Calculated properties

| Formula | System | Theory | Remark | Result |
|---|---|---|---|---|
| pristine NiAl(110) | surface Al atom (bonded to 6 Ni and 4 Al, and to N and Si of the adsorbate; level with the adsorbate-free surface's top heavy atom) beside reacted trisilylamine (split into H7NSi3 (on Al and Ni) and 2 × H (on Ni)), adsorbed at an areal density of 1.08/nm² | r2SCAN ΔSCF on r2SCAN+rVV10 geometries | its lab check passed, but had no case like this; its calibration, in a metal, may not carry over; other products may be lower | Fermi-referenced Al 2p3/2 XPS binding energy calibrated to a single measured peak 73.05 eV |
| bare alpha-Al$_{2}$O$_{3}$ (0001) | surface Al atom (bonded to 5 O; 1.4 Å below the adsorbate-free surface's top heavy atom) beside reacted Ta(NMe2)5 (split into C8H24N4Ta (on Al and O) and C2H6N (on Al)), adsorbed at an areal density of 0.73/nm² | r2SCAN ΔSCF on r2SCAN+rVV10 geometries | its lab check passed, but had no case like this; its calibration, in a metal, may not carry over; other products may be lower | Al 2p3/2 core-level binding energy (CLBE, from the surface's pre-adsorption vacuum level, aligned to one measured peak) 78.61 eV |
| bare RuAl(110) | surface Al atom (bonded to 6 Ru and 4 Al, and to Si of the adsorbate; 0.1 Å below the adsorbate-free surface's top heavy atom) beside reacted SiMeCl3 (split into CH3Si (on Al and Ru) and 3 × Cl (on Al and Ru)), coverage 1.00 per nm² | r2SCAN ΔSCF on r2SCAN+rVV10 geometries | its lab check passed, but had no case like this; its calibration, in a metal, may not carry over; other products may be lower | Fermi-referenced Al 2p3/2 XPS binding energy calibrated to a single measured peak 71.94 eV |
| hydroxylated wz-ZnO(0001) (5.6 μ-OH nm⁻²) | Al atom (in C2H6Al; bonded to 2 C, and to 2 O of the surface) of reacted AlMe2Cl (split into C2H6Al (on O) and Cl (on Zn)), adsorbed at an areal density of 0.92/nm² | r2SCAN ΔSCF on r2SCAN+rVV10 geometries | its lab check passed, but had no case like this; the slab has an unscreened polarization field; the slab's own field lowers the top's lines by roughly 0.2 eV against the substrate's; its calibration, in a metal, may not carry over; other products may be lower | Al 2p3/2 core-level binding energy (CLBE, from the surface's pre-adsorption vacuum level, aligned to one measured peak) 75.95 eV |
| bare AlN(10-10) | surface Al atom (bonded to 3 N, and to F of the adsorbate; 0.1 Å above the adsorbate-free surface's top heavy atom) beside reacted CF2 (split into CF (on Al and N) and F (on Al)), coverage 1.08 per nm² | HSE06 ΔSCF on r2SCAN+rVV10 geometries | its lab check passed, but had no case like this; its calibration, in a metal, may not carry over; other products may be lower | Al 2p3/2 core-level binding energy (CLBE, from the surface's pre-adsorption vacuum level, aligned to one measured peak) 78.32 eV |